{"formula": "near-interface N dangling bond back-bonded to two Si for Si3N4 on Si(001)", "case": "0.0 Å into the Si from interface 2, total charge +1, reaction: among the atoms of N-H + H in a bond of the channel, a step that breaks Si-H and Si-H and forms Si-Si and N-H", "xc": "r²SCAN", "remark": "one path at one site in one model; a more direct path may be much lower; the same calculation in HSE06 missed its lab check", "transition-state energy ETS referenced to an isolated neutral DB, H2(g) and a hole at the silicon valence band edge [eV]": -1.03}
{"formula": "unsaturated bond on a Si atom bonded to three other Si atoms, close to the interface of Al2O3 on Si(001)", "case": "0.9 Å into the Si from interface 1, the upper (001) face of Si against Al2O3, total charge +1, reaction: Si-H + H in a bond of the channel → bare Si + H2", "xc": "r²SCAN", "remark": "one path at one site in one model; an end point may not be fully relaxed; more than one step, with one saddle converged; the same calculation in HSE06 missed its lab check", "transition-state energy ETS referenced to an isolated neutral DB, H2(g) and a hole at the silicon valence band edge [eV]": 0.58}
{"formula": "unsaturated bond on a Si atom bonded to three other Si atoms, close to the interface of SiO2 on Si(001)", "case": "0.7 Å into the Si from interface 2, total charge +1, reaction: Si-H + H in a bond of the channel → bare Si + H2", "xc": "HISS", "remark": "one path at one site in one model; an end point may not be fully relaxed; the same calculation in HSE06 missed its lab check", "transition-state energy ETS referenced to an isolated neutral DB, H2(g) and a hole at the silicon valence band edge [eV]": 0.34, "EFS relative to isolated DB⁰ + H2(g) + h⁺ at the Si VBM [eV]": 0.01}
{"formula": "Si dangling bond (Si_2O≡Si•) near the interface of the HfO2/SiO2 stack with Si(001) (model 2)", "case": "0.5 Å into the Si from interface 1, the upper (001) face of Si against SiO2, total charge +1, reaction: Si-H + H on an anion → bare Si + H2", "xc": "r²SCAN", "remark": "one path at one site in one model; the same calculation in HSE06 missed its lab check", "transition-state energy ETS referenced to an isolated neutral DB, H2(g) and a hole at the silicon valence band edge [eV]": 0.66, "EFS relative to isolated DB⁰ + H2(g) + h⁺ at the Si VBM [eV]": -0.07}